Calculated properties

formula	symmetry	system	method	formation enthalpy [eV per atom]
LiSc₂AuSn₂	I-42d	-	r2SCAN	-0.6
Cs₂LiNbS₄	Fddd	-	PBE	-1.3
NaCoO₂	Pna2₁	-	r2SCAN+U	-1.4
MgB₂O₄	C222₁	-	r2SCAN	-2.7
PrHg₄Cd₂	I4/mmm	-	r2SCAN	-0.2
Mn₃O₂(PO₄)₂	P-1	-	r2SCAN+U	-2.2
EuBe₃Al₂O₇	R3m	-	r2SCAN	-3.1
Bi₃O₃(OH)F₂	P1	spin polarisation off	r2SCAN	-1.6
MnPO₄·6H₂O	Cc	-	r2SCAN+U+rVV10	-1.4
FeTiF₆	R-3	-	r2SCAN	-3.2
NiPt₆Si	Fm-3m	-	r2SCAN	-0.2
Ba2PdWO6	Fm-3m	-	r2SCAN+U	-2.4